Relaxed structures from a DFT study of the reaction Si3H8* → SiH3SiHSiH3* + H* on Si-terminated PtSi(011) (axes b < a < c) precovered with 5.1 F per nm²

They can include metastable forms and reference structures, such as a clean host or a free molecule. Learned potentials proposed many of the starting structures, and made any amorphous part.

A slab (F8Pt48Si48), relaxed in rev-vdW-DF2 with the first 48 atoms held:
104
Lattice="13.2958 0 0 -5.9615 11.8844 0 0 0 27.5" pbc="T T F"
Si 6.135 1.099 6
Si 12.101 1.52 6
Si 1.321 4.07 6
Si 7.286 4.491 6
Si -3.494 7.041 6
Si 2.472 7.462 6
Si 4.988 10.012 6
Si -2.342 10.433 6
Pt 3.877 0.831 6.859
Pt 8.06 2.352 6.859
Pt -0.938 3.802 6.859
Pt 3.245 5.323 6.859
Pt 7.544 6.773 6.859
Pt -1.569 8.294 6.859
Pt 2.729 9.744 6.859
Pt 6.912 11.265 6.859
Pt 10.164 0.376 7.21
Pt 1.167 1.826 7.21
Pt 5.35 3.347 7.21
Pt 9.648 4.797 7.21
Pt 0.535 6.318 7.21
Pt 4.834 7.768 7.21
Pt -4.279 9.289 7.21
Pt 0.019 10.739 7.21
Si 7.906 0.108 8.069
Si 10.422 2.658 8.069
Si 3.091 3.079 8.069
Si 5.607 5.629 8.069
Si -1.723 6.051 8.069
Si 0.793 8.601 8.069
Si 6.758 9.022 8.069
Si -4.021 11.572 8.069
Si 4.608 0.151 9.099
Si 7.124 2.701 9.099
Si -0.206 3.122 9.099
Si 2.31 5.672 9.099
Si 8.275 6.093 9.099
Si -2.505 8.643 9.099
Si 3.461 9.065 9.099
Si 5.977 11.615 9.099
Pt 0.567 0.984 9.958
Pt 4.866 2.433 9.958
Pt 9.049 3.955 9.958
Pt 0.051 5.405 9.958
Pt 4.234 6.926 9.958
Pt 8.533 8.376 9.958
Pt -0.58 9.897 9.958
Pt 3.719 11.347 9.958
Pt 6.938 0.467 10.269
Pt 11.177 1.954 10.27
Pt 2.124 3.438 10.27
Pt 6.362 4.926 10.27
Pt -2.691 6.41 10.27
Pt 1.548 7.898 10.272
Pt 5.79 9.381 10.27
Pt -3.267 10.868 10.27
Si 2.852 1.295 11.078
Si 8.934 1.644 11.078
Si -1.963 4.266 11.078
Si 4.119 4.615 11.078
Si 6.519 7.237 11.078
Si -0.695 7.586 11.078
Si 1.703 10.209 11.08
Si 7.786 10.557 11.078
Si -0.456 1.204 12.29
Si 5.52 1.619 12.29
Si 8.025 4.175 12.289
Si 0.706 4.59 12.29
Si 3.211 7.147 12.289
Si 9.188 7.561 12.29
Si -1.603 10.117 12.29
Si 4.374 10.531 12.29
Pt 10.494 0.955 13.07
Pt 1.535 2.382 13.071
Pt 5.68 3.927 13.07
Pt 10.017 5.353 13.071
Pt 0.866 6.897 13.073
Pt 5.202 8.323 13.072
Pt -3.949 9.868 13.072
Pt 0.388 11.294 13.07
Pt 3.567 0.415 13.168
Pt 7.826 1.889 13.168
Pt -1.247 3.386 13.168
Pt 3.012 4.861 13.168
Pt 7.234 6.358 13.168
Pt -1.803 7.832 13.168
Pt 2.42 9.328 13.169
Pt 6.679 10.803 13.168
Si 1.3 0.143 14.105
Si 3.784 2.712 14.105
Si 9.782 3.113 14.105
Si -1.031 5.683 14.106
Si 4.967 6.084 14.105
Si 7.451 8.654 14.105
Si 0.153 9.055 14.106
Si 2.636 11.625 14.104
F 1.044 0.276 15.682
F 4.02 2.542 15.681
F 9.524 3.246 15.681
F -0.799 5.513 15.683
F 4.712 6.216 15.682
F 7.686 8.483 15.682
F -0.11 9.191 15.681
F 2.869 11.461 15.682
